Simulation summary

•Si≡O3 defect near the interface of SiO2 on Si-strained Si0.75Ge0.25(001), 3.6 Å into the amorphous SiO2 from interface 2, total charge 0, reaction: Si-H → bare Si + H on a nearby anion by DFT (r2SCAN) (remark: one path at one site in one model; only H's modes are counted; the same calculation in HSE06 missed its lab check) => ZPE(TS) − ZPE(initial state), H isotope -0.080 eV, ZPE(TS) − ZPE(initial state), D isotope -0.057 eV, zero-point vibrational energy correction to the reverse activation barrier, ordinary hydrogen (¹H) -0.144 eV, zero-point correction to the reverse barrier with deuterium -0.102 eV, zero-point vibrational energy (ZPVE) correction to the energy of reaction, with H 0.064 eV, zero-point energy correction to the reaction energy, with deuterium 0.045 eV
V_O near the Al2O3/GaAs(001) interface (Ga-terminated GaAs), 1.1 Å into the amorphous Al2O3 from interface 1, the upper cation-terminated (001) face of GaAs against Al2O3, total charge +1, reaction: H in the O vacancy → the vacancy + H on a nearby anion by DFT (r2SCAN) (remark: one path at one site in one model; only H's modes are counted; not checked against measurements) => ZPE(TS) − ZPE(initial state), H isotope -0.066 eV, ZPE(TS) − ZPE(initial state), D isotope -0.046 eV, zero-point vibrational energy correction to the reverse activation barrier, ordinary hydrogen (¹H) -0.182 eV, zero-point correction to the reverse barrier with deuterium -0.129 eV, zero-point vibrational energy (ZPVE) correction to the energy of reaction, with H 0.117 eV, zero-point energy correction to the reaction energy, with deuterium 0.083 eV
a Si dangling bond (backed by three C) near the interface of SiO2 on the polar faces of 4H-SiC, 0.8 Å into the 4H-SiC from interface 1, the Si face, (0001), of 4H-SiC against SiO2, total charge 0, reaction: Si-H + HCl → Si-Cl + H2 by DFT (r2SCAN) (remark: one path at one site in one model; only H's modes are counted; not checked against measurements) => ZPE(TS) − ZPE(initial state), H isotope -0.056 eV, ZPE(TS) − ZPE(initial state), D isotope -0.040 eV, zero-point vibrational energy correction to the reverse activation barrier, ordinary hydrogen (¹H) 0.054 eV, zero-point correction to the reverse barrier with deuterium 0.038 eV, zero-point vibrational energy (ZPVE) correction to the energy of reaction, with H -0.110 eV, zero-point energy correction to the reaction energy, with deuterium -0.078 eV
O-vacancy defect near the interface of an amorphous HfO2 film on amorphous InGaZn4O7, 0.6 Å into the amorphous InGaZn4O7 from interface 1, total charge +2, reaction: H in the O vacancy + H on a nearby anion → the vacancy + H2 by DFT (r2SCAN) (remark: one path at one site in one model; may include a change elsewhere in the stack; the end is hardly a minimum; the products have a lower arrangement; only H's modes are counted, with one too many at the saddle; not checked against measurements) => ZPE(TS) − ZPE(initial state), H isotope -0.087 eV, ZPE(TS) − ZPE(initial state), D isotope -0.061 eV, zero-point vibrational energy correction to the reverse activation barrier, ordinary hydrogen (¹H) -0.018 eV, zero-point correction to the reverse barrier with deuterium -0.013 eV, zero-point vibrational energy (ZPVE) correction to the energy of reaction, with H -0.069 eV, zero-point energy correction to the reaction energy, with deuterium -0.049 eV
threefold-coordinated Ge atom with one dangling bond and three Ge neighbours, near the interface between GeO2 and Ge(001), 1.5 Å into the Ge from interface 2, total charge 0, reaction: Ge-H → bare Ge + H in a nearby bond by DFT (r2SCAN) (remark: one path at one site in one model; only H's modes are counted; not checked against measurements) => ZPE(TS) − ZPE(initial state), H isotope -0.058 eV, ZPE(TS) − ZPE(initial state), D isotope -0.041 eV, zero-point vibrational energy correction to the reverse activation barrier, ordinary hydrogen (¹H) -0.039 eV, zero-point correction to the reverse barrier with deuterium -0.027 eV, zero-point vibrational energy (ZPVE) correction to the energy of reaction, with H -0.020 eV, zero-point energy correction to the reaction energy, with deuterium -0.014 eV
Si dangling bond (two Si and one O back bonds) near the interface of La-doped HfO2/SiO2/Si(001), 0.4 Å into the Si from interface 4, the lower (001) face of Si against SiO2, total charge 0, reaction: Si• + H2 → Si-H + H by DFT (r2SCAN) (remark: one path at one site in one model; the released atom ends up bonded, not free; only H's modes are counted; the same calculation in HSE06 missed its lab check) => ZPE(TS) − ZPE(initial state), H isotope -0.107 eV, ZPE(TS) − ZPE(initial state), D isotope -0.076 eV, zero-point vibrational energy correction to the reverse activation barrier, ordinary hydrogen (¹H) -0.219 eV, zero-point correction to the reverse barrier with deuterium -0.155 eV, zero-point vibrational energy (ZPVE) correction to the energy of reaction, with H 0.112 eV, zero-point energy correction to the reaction energy, with deuterium 0.079 eV
Ga DB backed by three N atoms near the interface of Si3N4 with the polar faces of GaN, 0.6 Å into the GaN from interface 1, the Ga face, (0001), of GaN against Si3N4, total charge 0, reaction: among the atoms of Ga-H + HF, a step that breaks Ga-H, Ga-F, Si-F and N-H and forms Ga-F and H-H by DFT (r2SCAN) (remark: one path at one site in one model; a more direct path may be much lower; only H's modes are counted; not checked against measurements) => ZPE(TS) − ZPE(initial state), H isotope -0.104 eV, ZPE(TS) − ZPE(initial state), D isotope -0.073 eV, zero-point vibrational energy correction to the reverse activation barrier, ordinary hydrogen (¹H) -0.024 eV, zero-point correction to the reverse barrier with deuterium -0.017 eV, zero-point vibrational energy (ZPVE) correction to the energy of reaction, with H -0.079 eV, zero-point energy correction to the reaction energy, with deuterium -0.056 eV
a regular Si-Si bond near the interface of SiO2 on Si(001) (model 3), 1.6 Å into the Si from interface 1, total charge 0, reaction: Si-Si + H2O → Si-OH + H-Si by DFT (r2SCAN) (remark: one path at one site in one model; may include a change elsewhere in the stack; only H's modes are counted; not checked against measurements) => ZPE(TS) − ZPE(initial state), H isotope -0.162 eV, ZPE(TS) − ZPE(initial state), D isotope -0.114 eV, zero-point vibrational energy correction to the reverse activation barrier, ordinary hydrogen (¹H) -0.054 eV, zero-point correction to the reverse barrier with deuterium -0.039 eV, zero-point vibrational energy (ZPVE) correction to the energy of reaction, with H -0.107 eV, zero-point energy correction to the reaction energy, with deuterium -0.076 eV